DFT results

Q: What does r²SCAN-D4//ωB97X-D3(BJ) give for the homogeneous gas reaction OsO$_4$ + HF → OsO$_3$(OH)F (addition route) (remark: not checked against measurements)?
A: The activation enthalpy ΔH‡ at 298 K for the singlet pathway from isolated reactants is 66.6 kJ mol⁻¹.

Task: estimate the HISS result for substitutional tin on the zirconium site in monoclinic zirconium dioxide (total magnetization (μB): 1 for q = +1, 0 for q = 0) (remark: such values missed their lab check).
Answer: effective phonon energy at charge +1, +1/0 configuration coordinate 33 meV, lattice relaxation energy in charge state 0, starting from the relaxed structure of charge state +1 1.42 eV, HR factor, q = 0, starting at the q = +1 geometry 36, effective phonon energy at charge 0, +1/0 configuration coordinate 35 meV and emission linewidth at 0 K for electron capture by the +1 charge state 0.58 eV

Q: What does optB86b-vdW give for an antiparallel bilayer of GaSe-type AlSe on ZrS2 in AbC BaaB stacking (sites lettered from the bottom, anions in capitals, strained to a common lattice) (remark: not checked against measurements)?
A: The valence band maximum with respect to the top-surface vacuum level is -6.018 eV and the E$_{CBM}$ w.r.t. the vacuum above the top surface is -5.369 eV.

Q: What does rev-vdW-DF2 give for adsorbed F atom on the Si-terminated (011) surface of PtSi (cell axes b < a < c) carrying 12.7 preadsorbed Pt per nm² (slab area 1.58 × 10⁻¹⁴ cm² per cell) (remark: the surface itself rearranges; the layer has a lower arrangement that the search missed; the layer is metastable)?
A: The shortest F–Si bond length between adsorbate and surface is 1.61 Å.

Task: estimate the rev-vdW-DF2 result for the sublimation 1/2 Al2(NMe2)4(Me)2(s) → AlC5H15N2(g) (molecular crystal, P21/c, Z = 4 per primitive cell, hypothetical packing taken from the Ga analogue, ordered model of a disordered structure) (remark: this method missed its lab check on differences between like compounds; this functional's sublimation energies depend on the pseudopotentials).
Answer: solid-to-gas enthalpy change at 298 K 150.8 kJ mol⁻¹

Task: estimate the r²SCAN+rVV10 result for the band of the antisymmetric Si-H stretch of SiH2 bonded to two Ge (one mode per cell) at the reacting site before the step SiH2* → Si* + H2(g) (bridging the two atoms of one dimer (Ge and Ge)) on Ge-topped Si(001)-2×1 surface, otherwise H-passivated (computational cell 2.4 nm² in area).
Answer: harmonic vibrational wavenumber ν̃ 2226 cm-1, Morse-corrected vibrational frequency 2146 cm-1 and harmonic vibrational frequency upon H-to-D isotopic substitution 1611 cm-1

Task: estimate the r²SCAN on r²SCAN+rVV10 geometries result for an unsupported 6-cation-layer (111) slab cleaved from ferroelectric o-ZrO$_2$ (Pca21) (P along c, 1 × (+OH⁻ positive face, +H⁺ negative face), 1 Sr-for-Zr substitution and 1 V_O per 46 Å² surface cell, dopants in the first cation layer at the P-tail face) (remark: the same calculation in r2SCAN+rVV10 missed its lab check; includes a lasting rearrangement of the host; the doped film is only metastable with the dopants in the middle).
Answer: ΔE$_{seg}$ from the slab center, negative if favorable -2.287 eV per Sr

Task: estimate the DD-PBE0 on HSE06 geometries result for the arsenic–iron complex ($\mathrm{As_{N}}$–$\mathrm{Fe_{Ga}}$) in wurtzite gallium(III) nitride (charge +2, spin 5/2, about Cs symmetry, nucleus: Ga with 4 N at 1.93 to 1.96 Å, 3.29 Å from the atom with the most spin, mean of 2 alike) (remark: a state with opposed spins is lower; not HSE06's ground state).
Answer: C$_Q$(⁶⁹Ga) -8.44 MHz and spin density integrated over the atom's Voronoi cell 0.010 electrons

Task: estimate the DFT-r2SCAN result for silver impurity atoms dissolved in titanium disilicide (TiSi$_2$) (space group #63) (element-rich limits at μ$_i$ = μ$_i$(pure element) or where a vacancy formation energy reaches zero, other compounds neglected) (remark: this method missed its lab check).
Answer: activation energy for Si-vacancy-mediated diffusion at equilibrium under Ti-rich conditions, referenced to the most stable site 1.04 eV and Si-rich equilibrium activation enthalpy of diffusion via V_Si, with its most stable site as the zero of energy 1.75 eV

Task: estimate the PBEsol on r²SCAN geometries result for the recoil ejection of N from the surface of ruthenium (0001) (clean starting surface, added nitrogen coverage 1.3 nm⁻²) (topmost N, bonded to 3 Ru atoms of the slab, initial velocity along the outward normal, 0.76 nm² supercell, T = 0 K) (remark: the same calculation in r2SCAN missed its lab check on differences between elements' cohesive energies).
Answer: unrelaxed binding energy of N (cost of removal as a neutral atom, all atoms fixed) 7.15 eV

Task: estimate the HISS result for the aluminum–hydrogen complex ($\mathrm{Al_{Si}}$–$\mathrm{H_{i}}$) in α-quartz silicon dioxide (space group #154) (total magnetization (μB): 0 for q = 0, 1 for q = -1) (remark: one charge is never the lowest (negative U); such values missed their lab check).
Answer: lattice relaxation energy in charge state 0, starting from the relaxed structure of charge state -1 6.27 eV

Task: estimate the HSE06 (relaxed in HSE06) result for Cl on O's site in amorphous In-Ga oxide (In:Ga = 1:1) (at an O site originally bonded to Ga at 2.02 Å, In at 2.09 Å, In at 2.17 Å, In at 2.33 Å) (remark: a learned potential made the glass; not checked against measurements; one site in one model).
Answer: Fermi level, counted upwards from the conduction band minimum, at which the ion takes two electrons and parts into a neutral O vacancy and a distant ion (charge +1) 0.04 eV

Task: estimate the ωB97M-V//ωB97X-D3(BJ) result for the reactant complex (RC) of Ti(CH$_3$CH(CH$_3$)O)4 + CH$_3$OH → Ti(CH$_3$CH(CH$_3$)O)3(CH$_3$O) + CH$_3$CH(CH$_3$)OH, a gas-phase protolysis (spin singlet) (remark: not checked against measurements).
Answer: enthalpy relative to the separated reactants at 298 K -38.2 kJ mol⁻¹

Task: estimate the rev-vdW-DF2 result for the band of the antisymmetric C-H stretch of CH3 bonded to Mo and Si (2 modes per cell) at the reacting site after the step SiHMe3 → SiMe3* + H* on clean (110) surface of molybdenum (computational cell 1.1 nm² in area) (remark: not checked against measurements; the product may have lower forms).
Answer: per-cell infrared absorption intensity for light polarized normal to the surface 0.0 km/mol

Task: estimate the HISS result for a Ga-site vacancy close to the interface of SiO$_2$ on the polar GaN faces (0.6 Å into the GaN from interface 1, the Ga face, (0001), of GaN against SiO2, at a site bonded to 3 N + 1 O, Fermi level at the VBM of GaN, against α-Ga) (remark: one site in one model; includes a wider rearrangement of the stack; not converged with the cell's size; a hybrid's energy for a metal is a doubtful reference; not checked against measurements).
Answer: formation energy (q = +3) -0.08 eV

Q: What does DFT-HSE06 give for interstitial C near the interface of Al2O3 on 4H-SiC(0001) (1.1 Å into the amorphous Al2O3 from interface 1, the Si face, (0001), of 4H-SiC against Al2O3, bonded to 1 Al + 2 O at charge +2, bonded to 3 Al + 1 O at charge -2, Fermi level at the VBM of 4H-SiC, against graphite) (remark: one site in one model; includes a wider rearrangement of the stack; not checked against measurements)?
A: The formation energy (q = +1) is 2.61 eV and the formation energy (q = 0) is 4.19 eV.

Q: What does rev-vdW-DF2 give for an adlayer of NH on Al/Cu-terminated η2-CuAl(001) (axes b < c < a) (1.23 nm² cell) (remark: the surface itself rearranges; lies above a mixture of thinner and denser layers in rev-vdW-DF2)?
A: The eΦ at an adsorbate coverage of 2.4 per nm² is 3.67 eV, the mean Bader charge per adsorbate at 2.4 per nm² is -1.47 e, the eΦ at an adsorbate coverage of 4.1 per nm² is 3.44 eV, the mean Bader charge per adsorbate at 4.1 per nm² is -1.48 e, the eΦ at an adsorbate coverage of 6.5 per nm² is 3.54 eV and the mean Bader charge per adsorbate at 6.5 per nm² is -1.49 e.

Q: What does r²SCAN on HSE06 geometries give for substitutional ruthenium on the germanium site in rutile germania (space group #136) (charge +1, spin 3/2, about D2h symmetry, nucleus: Ru with 6 O at 1.91 to 1.94 Å, part of the defect and with the most spin)?
A: The spin density integrated over the atom's Voronoi cell is 1.992 electrons.

Q: What does DFT-r2SCAN give for aluminum substituted for silicon at the (111) twin boundary in MnP-structured NiSi (energetically preferred site, 1.14 nm² of boundary area per solute atom)?
A: The nearest Ni neighbour distance from the Al solute is 2.38 Å, the nearest Si neighbour distance from the Al solute is 2.64 Å, the Bader charge on the Al solute atom is 1.96 e and the Voronoi polyhedral volume of the Al solute atom is 13.3 Å^3.

Task: estimate the result of a collision-limit estimate on ωB97M-V//PBE0-D3(BJ) for the gas-phase reaction Fe(CO)4(CNMe) → Fe(CO)4 + CNMe (CNMe: methyl isocyanide) (remark: not checked against measurements; unsure, as CCSD(T) disagrees; a ground state's spin is unsure).
Answer: log10 of an upper bound on the high-pressure rate constant in s⁻¹ at 200 °C 2.0

Q: What does B2GP-PLYP-D3(BJ)//ωB97X-D3(BJ) give for the gas-phase ion-pair formation e⁻ + TaCl4(NiPr2) → TaCl3(NiPr2)⁺ + Cl⁻ + e⁻ (remark: not checked against measurements)?
A: The reaction threshold energy from thermochemistry at 0 K is 6.31 eV.

Q: What does LAK on r²SCAN geometries give for an O atom (bonded to 1 Ga and 3 Zn at 1.97 to 2.05 Å) in amorphous In-Ga-Zn oxide (In:Ga:Zn = 1:3:6) (defect-free, quenched sample 7) (remark: such values missed their lab check; a learned potential made the glass)?
A: The NQCC C_Q for ¹⁷O is -2.04 MHz.

Q: What does ωB97M-V/SMD//B3LYP-D4 with no outer waters give for [VO(C$_2$H$_3$O$_2$)(H$_2$O)$_4$]⁺(aq) (distorted octahedral, doublet, ligand bound by 1 carboxyl O; ligand, in any protonation state: acetate)?
A: The q$_{IAO}$(V) is 1.43 e, the total IAO partial charge on acetate is -0.55 e, the ⟨q$_{IAO}$⟩ of the H₂O ligands is 0.15 e, the IAO-derived charge on the oxo (=O) ligand is -0.49 e, the q$_{IAO}$(most positive H) is 0.449 e and the unpaired spin population on the V atom is 1.14.

Q: What does DFT-HSE06 give for interstitial H in amorphous In2O3 (in cells of 150 atoms) (150-atom supercell, sample 4, E$_F$ at the CBM, referenced to ½H$_2$) (remark: a learned potential made the glass; not checked against measurements; includes a lasting rearrangement of the glass)?
A: The formation energy of a hydroxyl with two nearby trapped electrons at the most stable site in charge state -1 is 0.19 eV.

Q: What does DFT-HSE06 give for substitutional silver on the lanthanum site in cubic lanthana (at the 24d position, 6 × O at ⟨d⟩ = 2.45 Å) (remark: a charge may not be stable)?
A: The emission linewidth at 300 K for electron capture by the -1 charge state is 0.72 eV.

Q: What does DFT-HSE06 give for a missing O atom with added H near the SiO$_2$/Si(001) interface (model 3) (0.3 Å from interface 1 on the Si side) (remark: one site in one model; not checked against measurements)?
A: The hydrogen binding energy (positive when bound, relative to the free atom) for a charge-conserving reaction at q = 0 is 1.69 eV, the energy gained on binding a free hydrogen atom when the Fermi level lies at the valence band maximum of silicon is 2.51 eV, the binding energy relative to an isolated H atom with the Fermi level at Si midgap (positive = bound) is 1.95 eV and the dissociation energy to release a free H atom with the Fermi level at the CBM of Si (positive if bound) is 2.09 eV.

Task: estimate the DFT-HSE06 result for the tin–hydrogen complex ($\mathrm{Sn_{Ge}}$–$\mathrm{H_{i}}$) in zinc-blende Si$_{0.5}$Ge$_{0.5}$ (space group #216) (an ordered alloy, charge 0, spin 1/2, about C3v symmetry, nucleus: Sn with 4 Si at 2.55 to 2.85 Å, part of the defect and with the most spin) (remark: this charge is never the stable one; sensitive to the k-mesh; rough, as it's sensitive to the k-mesh; the isotropic part lacks core polarization).
Answer: principal ¹¹⁹Sn hyperfine coupling constant of smallest magnitude -1244 MHz, ¹¹⁹Sn HFC tensor principal value (second largest in magnitude) -1244 MHz and principal ¹¹⁹Sn hyperfine coupling constant of largest magnitude -2027 MHz

Q: What does DFT-r2SCAN give for an O atom (bonded to 1 In, 1 Ga and 2 Zn; 3.06 Å from the defect) at an O vacancy (charge 0; the missing O was bonded to 2 In and 1 Ga; nearest metals In at 1.5 Å, In at 2.0 Å, Ga at 2.1 Å, Ga at 3.2 Å and Zn at 3.4 Å) in amorphous 2:1:2 indium-gallium-zinc oxide (remark: such values missed their lab check; a learned potential made the glass)?
A: The NQCC C_Q for ¹⁷O is 2.92 MHz and the asymmetry η$_Q$ of the quadrupole coupling tensor is 0.83.

Q: What does r²SCAN+rVV10 give for a surface N atom (bonded to 3 Si; 2.0 Å below the adsorbate-free surface's top heavy atom) beside reacted acetic acid (split into C2H3O2 (on Si) and H (on N)) on β-Si$_3$N$_4$ (10$\bar{1}$0) surface without adsorbates (θ = 0.76 nm⁻²) (remark: other products may be lower)?
A: The N-Si bond length (min) is 1.73 Å and the maximum N–Si bond length is 1.75 Å.

Q: What does rev-vdW-DF2 give for *CF$_3$C(O)O → *CF$_2$C(O)O + *F over Rh(100) (remark: not checked against measurements)?
A: The Δ$_r$E for separately adsorbed species is -0.22 eV.

Q: What does harmonic transition-state theory on RPBE//rev-vdW-DF2 give for the elementary step SiH$_3$I* → SiH$_3$* + I* at the Co/Si-terminated (110) surface of CoSi$_2$ (remark: it probably has a faster way to split)?
A: The 200 °C forward rate constant, log10(k/s⁻¹) is 11.5, the 300 °C forward rate constant, log10(k/s⁻¹) is 11.6, the 400 °C forward rate constant, log10(k/s⁻¹) is 11.7, the base-10 logarithm of the per-site reverse rate constant in s⁻¹ at 300 °C and unit coverages is 8.0 and the log10 of the reaction probability per gas-surface collision at 300 °C is -0.6.

Q: What does HISS give for F on O's site in amorphous In-Zn oxide (In:Zn = 1:2) (at an O site originally bonded to Zn at 1.95 Å, In at 2.15 Å, In at 2.23 Å, Zn at 2.46 Å, In at 2.48 Å) (remark: a learned potential made the glass; not checked against measurements; one site in one model)?
A: The Fermi level, counted upwards from the conduction band minimum, at which the ion takes two electrons and parts into a neutral O vacancy and a distant ion (charge +1) is 1.01 eV.